DFT results

compound & symmetry & functional & incompressibility [GPa] & experimental value \\
\hline
SnZn3Hf4O12 & Im-3 & PBEsol & 204 & - \\
LiNbO₃ & P4/mbm, no. 127 & PBEsol & 153 & LiNbO3 (R3c): bulk modulus 112 GPa \\